Calculated properties

Ti5Cu4Al [P4/mmm, no. 123], lattice parameters set to Ti5Ru4Al values by DFT (r2SCAN) → B_0 135 GPa
Ti2Cu3Ag3 [Pmm2, no. 25], -1.2% biaxial strain parallel to (001) by DFT (r2SCAN) → length of lattice vector a 4.425 Å, unit cell dimension b 5.634 Å, c-axis length 4.714 Å, theoretical density 8.618 g/cc, mean nearest-neighbour (NN) spacing 2.677 Å, minimum first-shell distance around Ti 2.671 Å
Al2TeSe2 [P1, no. 1], lattice parameters set to Ga2TeSe2 values by DFT (PBEsol) (remark: doubtful) → reciprocal of the direction-averaged inverse hole effective mass 0.455 m_e
B6NP5 [Pmm2] by DFT (r2SCAN) → length of lattice vector a 3.119 Å, unit cell dimension b 9.352 Å, c-axis length 4.382 Å, theoretical density 3.037 g/cc, mean nearest-neighbour (NN) spacing 1.836 Å
Fr2PdF6 [Fm-3m, no. 225] by hybrid DFT (HSE06) → ΔH_f -2.2 eV atom⁻¹
Rb4MoS4 [P-43m, no. 215], strained +3.6% in shear between [110] and [001] by DFT-LDA → maximum site-projected spin moment 1.269 μ_B
Au2InBi2 [P63/mmc], at 6 GPa by MS-B86bl → average volume per atom 24 Å^3/atom
In3Ga2AsSb4 [R3m, no. 160], -0.5% biaxial strain parallel to (0001) by DFT (r2SCAN) → average volume per atom 31 Å^3/atom
LiLa2FeO6 [R-3, no. 148], +0.75% uniaxial strain parallel to [0001] by DFT (PBEsol) (remark: not the ground state) → maximum site-projected spin moment 2.283 μ_B, strain energy 0.352 meV per atom, tension-positive uniaxial stress 1.520 GPa
CsRb2Ag3As2 [R-3m], -4.5% biaxial strain in the (0001) plane by TASK → calculated VBM–CBM gap 1.9 eV
MoAs2 [C2/m, no. 12], +3.6% biaxial strain parallel to (001) by PET-OMAD-S (machine-learned potential) → strain energy 29.66 meV per atom, average in-plane stress (tensile positive) 7.546 GPa
GeSi6C3 [R3m, no. 160] by rev-vdW-DF2 (remark: doubtful: the cells may differ in a second way, such as a distortion that only some of them made, so their differences needn't come from the stated change) → average volume per atom 14 Å^3/atom